- non-crystalline InGaZnO4, H atom (neighbours Zn at 1.97 Å (which has 4 O); nearest O at 2.06 and 2.45 Å) with the most spin in its sphere at interstitial H (charge 0; as H on metal; nearest metals Zn at 2.0 Å, Ga at 2.5 Å, Zn at 2.6 Å, Ga at 2.8 Å and Ga at 3.2 Å): HSE06 on r²SCAN geometries (remark: a learned potential made the glass; the structure isn't a minimum in HSE06; this form is never the stable one in HSE06) s contribution to the local spin moment in the PAW sphere 0.301 electrons
- RuAl (space group Pm-3m), migration of the sulfur interstitial: r²SCAN (remark: not checked against measurements) E_m (3D diffusion, without ZPE) 1.13 eV, 3D migration energy barrier E_m with zero-point correction 1.11 eV
- wurtzite AlN (space group P63mc), Ge on N's site, net spin 2 μB at charge +3 and 3 μB at charge +2: HSE (remark: one charge is never the lowest (negative U)) total mass-weighted distortion ΔQ (+3/+2) 5.73 amu^½ Å, maximum atomic displacement between charge states +3 and +2 0.61 Å
- gas-phase dissociative electron attachment e⁻ + Hf(tBu)Cl3 → HfCl3 + tBu⁻: PBE0-D3(BJ)//ωB97X-D3(BJ) (remark: not checked against measurements) thermodynamic threshold energy at 0 K 3.10 eV
- bare ruthenium(0001), H2O adsorbed on a full inhibitor layer of butylamine (bound by BuNH2 → C4H10N* + ½ H2; 2.5 per nm²), simulation cell cross-section 1.57 nm²: r²SCAN+rVV10 dipole moment change per cell upon adsorption (positive end outward = positive) -0.01 e Å, work-function shift on adsorption 0.01 eV, zero-point energy correction to the adsorption energy 0.05 eV, entropy change on adsorption (harmonic approximation, 250 °C, 1 bar) -125 J/(mol K)
- amorphous In-Ga-Zn-O (In:Ga:Zn = 1:3:2), Ga atom (bonded to 4 O; 3.49 Å from the defect) at an O vacancy (charge 0; the missing O was bonded to 3 Ga; nearest metals Ga at 1.4 Å, Ga at 1.6 Å, Ga at 3.3 Å, Zn at 3.3 Å and Zn at 3.3 Å): LAK on r²SCAN geometries (remark: such values missed their lab check; a learned potential made the glass) gallium-71 quadrupolar coupling C_Q -12.3 MHz
- Re(0001) with 3.8 Br per nm² on its terrace, etch step *ReBr2 + *Br → ReBr3(g) (the Re is an adatom, and takes Br from the terrace), 1.05 nm² cell: rev-vdW-DF2//r²SCAN+rVV10 (remark: not checked against measurements; other bonds change too; the open-shell product is less sure) reaction energy with the separated products as the final state 6.54 eV, energy of the desorbed gaseous product relative to its adsorbed state 5.69 eV, E_des of the product from its lowest-energy adsorbed state found 5.91 eV
- an O vacancy near the interface of amorphous Al2O3 on amorphous In3GaZn2O8, 5.2 Å into the amorphous In3GaZn2O8 from interface 2, at a site bonded to 2 In + 2 Zn: HSE (remark: one site in one model; a metastable level; the glass itself may hold the carrier; this method missed its lab check) (+1/0) charge transition level above the VBM of amorphous In3GaZn2O8 1.83 eV, trap depth below the conduction band of amorphous In3GaZn2O8, +1/0 transition 0.44 eV, (+1/0) charge transition level above the VBM of amorphous Al2O3 2.30 eV, trap depth below the conduction band of amorphous Al2O3, +1/0 transition 3.14 eV
- GaN(0001) surface with 3/4 ML OH and 1/4 ML H2O atop Ga, after substitution of F for 2.9 OH per nm², 1.05 nm^2 surface supercell: r²SCAN+rVV10 (remark: the polar slab has an unscreened field; the starting surface has a lower form) broken backbonds per supercell 0.0
- GaSb, As_i defect, chemical potentials referenced to the elemental phases: r²SCAN+rVV10 with HSE06 band edges (remark: an unsure finite-size correction; a lower state may be missing; not checked against measurements) defect formation energy at mid-gap 2.78 eV, equilibrium charge state for a mid-gap Fermi level 1 e
- single Ti adatom on 1.5% biaxially tensile-strained Cu(111): r²SCAN+rVV10 (remark: not checked against measurements) surface migration energy by the hopping mechanism, easiest direction 0.013 eV
- pristine CoSi2(111) terminated by a complete Si–Co–Si triple layer, surface Si atom (bonded to 2 Co and Si, and to O of the adsorbate; 0.1 Å above the adsorbate-free surface's top heavy atom) beside reacted N2O (split into N2 (on Co) and O (on Si)), at a coverage of 0.91/nm²: PBEsol ΔSCF on r²SCAN+rVV10 geometries (remark: its lab check passed, but had no case like this; other products may be lower) Si 2p3/2 core-electron binding energy (CEBE) from E_F on a scale anchored to one measured line 99.40 eV, Si 2p3/2 core-level shift with respect to the substrate line -0.18 eV
- H3O⁺-promoted hydrolysis of the Si–N bond of the Si3N4 model cluster Si(NH2)2(OH)-NHSiH3 in water, no further explicit waters, etchant at 1 mol/L, associative path: ωB97M-V/C-PCM//B3LYP-D4 (remark: this method missed its lab check; with so few waters the separated reactants lie too high, so the etchant seems too reactive) ΔG(separated reactants → product complex) at 25 °C -135.0 kJ mol⁻¹
- SiH(a) → H(a) + Si(a) dissociation step on the Rh(211) facet: optB88-vdW//rev-vdW-DF2 (remark: the same calculation in rev-vdW-DF2 missed its lab check) activation energy from the adsorbed reactant 0.04 eV
- NH2/NH-terminated β-Si3N4(0001) (6.0 NH2/nm², 6.0 NH/nm²), etch step (*N)2(*NH)SiBr + HF(g) → (*N)2(*NH)SiF + HBr(g) (HF replacing Br), supercell cross-section 1.50 nm²: rev-vdW-DF2//r²SCAN+rVV10 (remark: r2SCAN+rVV10 missed its lab check on barriers) intrinsic activation barrier (referenced to the adsorbed reactants) 1.41 eV, energy of the transition state with respect to the infinitely separated reactants 0.72 eV, reverse barrier height measured from the adsorbed product state 1.56 eV
- polar dissociation of an isolated CrOCl molecule to CrO⁺ and Cl⁻ by electron impact: CCSD(T)//ωB97X-D3(BJ) (remark: not checked against measurements; some of this molecule's thresholds have a large triples correction; spin-contaminated) thermodynamic threshold energy at 0 K 9.09 eV
- amorphous Al2O3 bearing 7.2 OH groups per square nanometer, F atom (bonded to Si, and to Al of the surface) of intact adsorbed SiMe3F, at a coverage of 0.90/nm²: PBEsol ΔSCF on r²SCAN+rVV10 geometries (remark: not checked against measurements; one small patch, and a learned potential made the glass; the surface is metastable, as it has a lower form) core-level F 1s binding-energy shift (relative to F bonded to Si in gaseous SiMe3F) 0.72 eV
- the gas-phase insertion TiCpCl3 + SiCl2 → Ti(SiCl3)CpCl2: r²SCAN-D4//ωB97X-D3(BJ) (remark: the same calculation in ωB97M-V missed its lab check on activation energies) ΔH‡(298 K) relative to separated reactants on the singlet surface -17.4 kJ mol⁻¹
- amorphous In-Ga-Zn-O (In:Ga:Zn = 3:1:2), In atom (with a share of the trapped electrons; neighbours O at 2.10, 2.13 and 2.27 Å; nearest metal In at 2.98 Å; 2.0 Å from the defect) at an O vacancy holding one H (charge -1; as H on metal; the missing O was bonded to 4 In; nearest metals In at 1.9 Å, In at 2.0 Å, In at 2.3 Å, In at 2.3 Å and Ga at 3.5 Å): r²SCAN (remark: a learned potential made the glass; metals trap two of the electrons, and in HSE06 such forms are almost never as stable as charge +1) s-electron gain inside the atomic sphere vs. the same atom with no defect 0.18
- In-doped Ge (Fd-3m, 8.1×10²⁰ cm⁻³, 1.85 at.% substitutional In), regularly spaced neutral dopants, constrained to the pristine r2SCAN cell, no SO coupling, CBM assigned to the L point: HSE06 on r²SCAN geometries (remark: this method missed its lab check) shift of the absorption edge to higher energy in the dopant-free host with the same number of holes in jellium 0.656 eV, optical effective mass for the same hole doping modelled by a uniform neutralising background instead of dopants 0.293 mₑ, unscreened Drude plasma frequency of the pure host with equivalent jellium-compensated hole doping 1.95 eV
- complexation equilibrium [Sr(H2O)9]²⁺ + C5H7O2⁻ ⇌ [Sr(C5H7O2)(H2O)6]⁺ + 3 H2O in water, ligand, in any protonation state: acetylacetonate: ωB97M-V/SMD//B3LYP-D4 with no outer waters (remark: this method missed its lab check; the method's mean absolute error on like measurements is 8.1 log units) log K for binding at 25 °C 7.9, standard Gibbs free energy of reaction at 25 °C -44.9 kJ mol⁻¹
- zinc-blende GaAs (space group F-43m), interstitial H, charge -1, no free-carrier scattering: r²SCAN + T-matrix and Boltzmann transport (remark: this method missed its lab check on dopants that give free carriers; the defect's scattering is probably a little low) defect concentration at which κ_latt(300 K) is 10% below its defect-free value 7.9e+18 cm^-3, defect concentration at which κ_latt(300 K) is 50% below its defect-free value 1.4e+20 cm^-3
- ordered Mg0.75Cd0.25Te (space group P-43m), Mn_Cd defect, alloy with ordered site occupancies: r²SCAN+rVV10 with HSE06 band edges (remark: this method missed its lab check) only stable charge state 0.00 e
- hydroxylated m-HfO2(001) (7.6 μ-OH per nm²), band of the bend of OH bonded to two Hf (the highest in wavenumber of 3 such; 3 modes per cell) at the reacting site before the step O-H* + HfCl4 → O-HfCl3* + HCl, supercell cross-section 1.1 nm²: rev-vdW-DF2 (remark: such values missed their lab check in r2SCAN+rVV10) intensity-weighted band center in the harmonic approximation 1105 1/cm